Task: estimate the DFT-PBEsol result for orthorhombic Cd2MnO4 [Fmmm] (at 2.5 GPa).
Answer: largest spin moment on one atom 2.483 μB

Task: estimate the PBE+U result for orthorhombic HgNi3OF6 [Cmc2_1].
Answer: largest spin moment on one atom 1.840 μB

Task: estimate the hybrid DFT (HSE06) result for orthorhombic BaCaRu2O6 [Imm2].
Answer: largest spin moment on one atom 1.087 μB

Task: estimate the DFT (LDA) result for monoclinic RhPt2Pd2Au3 [P2/m] (-1% biaxial strain parallel to (001)) (remark: doubtful).
Answer: largest spin moment on one atom 0.000 μB